Simulation summary

Compound; Symmetry; Functional; Remark; Highest Γ-point phonon frequency [cm^-1]
HfZn; Pm-3m; optB86b-vdW; without LO-TO splitting; 165
GaInSb2; P3m1; r²SCAN; without LO-TO splitting; 206